We ran SevenNet-l3i5 (machine-learned potential) on WZrN2 in P4/mmm and found that its volume is 11.4 Å³/atom. When CoVSi in F-43m ((001)-plane biaxial strain: -3%, cell clamped out of plane) is calculated with GGA-PBEsol (remark: doubtful), the mean electronic relative permittivity is 27.60 and the long-wavelength refractive index (mean over directions) is 5.253. We ran r²SCAN+D3(BJ) on ordered Hf0.5Zr0.5Se1.5Te0.5 in P3m1 (-1% biaxial strain parallel to (0001)) and found that its volume is 26.2 Å³/atom. We ran GGA-PBE on ordered Ga0.5Al0.5Sb in P-4m2 (4 GPa) and found that its volume is 28.1 Å³/atom.